Simulation summary

Q: What does r2SCAN+rVV10 give for Mo3Pt5 (P4/mmm)?
A: The volume per atom is 15.1 A^3/atom.

Task: estimate the PET-OMAD-S (machine-learned potential) result for K2TeI2Br2 (Pmmn).
Answer: volume per atom 38.3 A^3/atom

Task: estimate the r²SCAN result for Hf2Ir2Co2InGa (P-4m2) (under biaxial strain of -2% in the (001) plane).
Answer: DOS near E_F (about ±0.2 eV) 0.647 states/eV per atom and avg. in-plane stress (+ = tension) -6.907 GPa

Q: What does GGA-PBEsol give for InAl2GaAs2Bi2 (Cm)?
A: The bulk modulus is 51 GPa.

Q: What does MACE-MPA-0 (machine-learned potential) give for MoInO4 (Cmmm)?
A: The bulk modulus is 176 GPa.

Experiment gives Nb2Ge (phase not stated) a band gap of 0 eV (a metal, no gap).
Task: estimate the PBEsol+DMFT result for Nb2Ge (I4/mcm).
Answer: theoretical electronic band gap 0.00 eV

Task: estimate the HSE result for YMnCuSb2 (I-4m2) (remark: not the ground state; doubtful: it includes the strain energy of another functional's geometry).
Answer: formation energy per atom -0.42 eV/atom

Q: What does optB88-vdW give for HfO3 (Cmcm) (+1% biaxial strain parallel to (010), zero out-of-plane strain)?
A: The effective mass of electrons is 1.06 m0.

Task: estimate the mBJ result for C5N4 (R3c) (shear strain of +6.75% between the [1-100] and [11-20] directions) (remark: doubtful).
Answer: effective mass of electrons 4.39 m0

Task: estimate the PBEsol+SOC result for Sr2CrTaO6 (P4/mbm) (spins alternating (100) planes).
Answer: maximum site-projected spin moment 2.507 μ_B and maximum on-site orbital magnetic moment (absolute value) 0.027 μ_B

Q: What does HSE give for ZrSnSSe3 (Cm) (remark: doubtful)?
A: The theoretical lowest direct band-gap energy E_dir is 0.755 eV.

Task: estimate the SevenNet-l3i5 (machine-learned potential) result for Sc4SiGe3 (Cm).
Answer: frequency of the lowest Γ-point optical mode (negative values denote imaginary frequencies) 80.24 cm-1